{"formula": "near-interface Si dangling bond with two C and one N back-bonds at nitrided SiO2 on 4H-SiC(11-20)", "case": "0.6 Å into the 4H-SiC from interface 1, total charge 0, reaction: Si-H + HF → Si-F + H2", "xc": "r2SCAN + transition-state theory with a kT/h prefactor", "remark": "one path at one site in one model; not checked against measurements", "log10 kf (kf in s⁻¹, ZPE-corrected) at 125 °C": -0.7, "log10 kf (kf in s⁻¹, ZPE-corrected) at 400 °C": 5.1}